Simulation summary

wurtzite-derived β-CuGaO2(100) surface, 5.3 Å film
functional: MACE-MPA-0 (machine-learned potential)
surface energy σ: 0.41 J m⁻²

CdI2-type FeI2, neutral interstitial Fe (Fe_i), 24-atom cell
functional: rev-vdW-DF2
mean density of states in a window of roughly ±0.4 eV centred on EF: 0.904 states/eV per atom
spin polarization P close to the Fermi level: -28.29 %
net μ_spin per cell: 5.249 μ_B
largest on-site spin moment: 3.302 μ_B

TiNbCN in P-6m2, neutral vacant N site (Va_N) (next to 1 Nb and 4 Ti), 36-atom cell
functional: rev-vdW-DF2
mean density of states in a window of roughly ±0.4 eV centred on EF: 0.475 states/eV per atom

Sc4AlN5 in R-3m, C at the N position (C_N) (site 3 of 3), 1 in 20
functional: DFT (PBEsol)
remark: doubtful
ΔE_sub: 4.19 eV